{"formula": "Pd8SnSb2", "sg": "C2/m", "case": "(100) surface, 13.8 Å film", "xc": "PET-MAD-S 1.6 (machine-learned potential)", "E_surf [J/m²]": 1.0}